At the rev-vdW-DF2 level, a neutral vacant Te site (site 2 of 3) in Mo2SeTe3 (space group P3m1) (24 atoms/cell) (remark: doubtful) shows a M_tot per cell of 0.121 μ_B and a maximum local spin moment of 0.039 μ_B.
At the DFT-PBE level, a Zr2Rh2BiSb(11-20) slab (space group R3m) (t_film = 4.5 Å) shows a surface energy γ of 1.33 J m-2.
According to PBE+D4, the (0001) surface of alpha-quartz SiO2 (space group P3221) (5.5 Å film) has a theoretical electronic band gap of 3.54 eV. As measured, bulk SiO2 (quartz, P3121) has a band gap of 9.0 eV (approximate).
At the DFT-PBE level, a neutral vacant Ca site in CaMgHf2P4 (space group P4/mmm) (32 atoms/cell) shows an average nearest-neighbor outward relaxation at the defect site of -0.145 Å and a largest displacement of a host atom of 0.196 Å.
At the DFT-HSE06 level, a CsCl-type CsH(110) slab (space group Pm-3m) (t_film = 21.8 Å) shows an EA of 0.79 eV.
At the DFT-PBE level, a MgMnGe(100) slab (space group P4/nmm) (t_film = 3.9 Å) shows a magnetization M of 1.11 Bohr magnetons per atom.
According to DFT-PBE, a (001)-oriented slab of TiCu (~12 Å thick, outermost Ti replaced by W) has an average nearest-neighbor distance of 2.604 Å, a thickness t measured between outermost atomic centres of 10.11 Å and a shortest interatomic distance between a substituted site and the remainder of the film of 2.624 Å.
According to PBEsol0, Pb substituting for Sb (site 3 of 3) in BiSb3Se2Te4 (space group Cm) (1 in 9) (remark: doubtful) has a M_tot per cell of 0.499 μ_B and a maximum local spin moment of 0.055 μ_B.
At the DFT-PBEsol level, a Pb5S2Se2Te(11-20) slab (space group R-3m) (t_film = 8.6 Å) shows a surface energy γ of 0.34 J m-2.
At the DFT (LDA) level, TiCu6Al (space group Pmm2) shows a density of states within about 0.4 eV of the Fermi energy of 0.470 states/eV per atom.
According to DFT-PBE, an alpha-WSi2(001) slab (t_film = 11.7 Å) (remark: doubtful: it includes the strain energy of another functional's geometry) has a surface energy γ of 2.54 J m-2.
At the DFT-r2SCAN level, Fe substituting for Co (6-fold site) in Co3S4 (space group I41/amd) (1 in 12) (remark: doubtful) shows a density of states within about 0.4 eV of the Fermi energy of 0.411 states/eV per atom and a spin polarization near the Fermi level of -47.48 %.